formula & space group & functional & result \\
\hline
La$_{2}$ScIn$_{3}$ & P4/mmm & r2SCAN & field gradient Vzz (La) -4.93 ×10²¹ V/m²; field gradient's asymmetry (La) 0.00; quadrupole coupling size (La) 24.6 MHz; highest NQR line (La) 5.26 MHz; field gradient Vzz (Sc) 0.84 ×10²¹ V/m²; field gradient's asymmetry (Sc) 0.00 \\
La$_{3}$Pd$_{3}$Ge & Imm2 & r2SCAN & formation energy -0.88 eV per atom \\
Ti$_{3}$Co$_{4}$As$_{4}$ & Pm & r2SCAN & shear modulus 70.4 GPa; Young's modulus 182 GPa; Poisson ratio 0.29; density 7.16 g/cm³; hydrostatic bulk modulus 146 GPa; universal anisotropy index 0.12 \\
Ba$_{2}$NiAgN & P4/mmm & r2SCAN & volume 24.0 Å³ per atom \\